First-principles data

YInCu2O4 in R-3m, no. 166, m/n superlattice, m = 1, n = 1; r²SCAN; ΔHf: -1.98 eV per atom
Ag2HgSiS2Se2 in Fmm2, no. 42; r²SCAN; softest optical mode frequency at q = 0 (negative if unstable): 11.77 1/cm
CuAgB2S2Se2 in C2, no. 5, +1.6% biaxial strain parallel to (010); r²SCAN; softest optical mode frequency at q = 0 (negative if unstable): 37.94 1/cm; average high-frequency dielectric constant: 8.010; n∞ (orientational average): 2.830
Cu3AgIn in Cm, no. 8, at a pressure of 10 GPa; PET-OMAD-S (machine-learned potential) (remark: doubtful: it relaxed to a cell whose proportions differ from the given one's by over 8%); V/N: 13.3 Å³/atom
La2NiO2 in I4/mmm, no. 139, using the La2NiN2 cell parameters; GGA-PBEsol; density of states within about 0.2 eV of the Fermi energy: 0.501 states/eV per atom
CaMgRh2N2 in P4/mmm, no. 123; DFT-LDA; V/N: 13.8 Å³/atom
CoAl2 in Cmcm, no. 63; HSE; elastic Debye temperature θD: 619.4 K
Zn6TiO8 in Fm-3m, no. 225, uniaxial [111] strain of +1.5%; WC; V/N: 10.4 Å³/atom